DFT results

Calculations on a Si vacancy near the interface of SiO₂ on the polar faces of 4H-SiC (model 3) (Si-terminated (0001) 4H-SiC/SiO₂ interface 1, site 5.8 Å from it on the 4H-SiC side, bonded to 4 C) with r²SCAN (remark: one site in one model; the same calculation in HSE06 missed its lab check) yield a spacing of the (q/q−1) and (q+1/q) charge transition levels, U_eff = ε(q/q−1) − ε(q+1/q), at q = -2 of 0.45 eV and a spacing of the (q/q−1) and (q+1/q) charge transition levels, U_eff = ε(q/q−1) − ε(q+1/q), at q = -3 of 0.47 eV.